Within LAK on r2SCAN geometries, a Zn atom (bonded to 5 O; 3.85 Å from the defect) at an O vacancy holding two H (charge +2; as one H on metal and a hydroxyl; the missing O was bonded to 4 In; nearest metals In at 1.9 Å, In at 2.0 Å, In at 2.4 Å, In at 2.6 Å and In at 3.3 Å) in amorphous In-Zn oxide (In:Zn = 2:1) (remark: such values missed their lab check; a learned potential made the glass; includes a lasting rearrangement of the glass) is found to have a quadrupole coupling C_Q of ⁶⁷Zn of -15.7 MHz.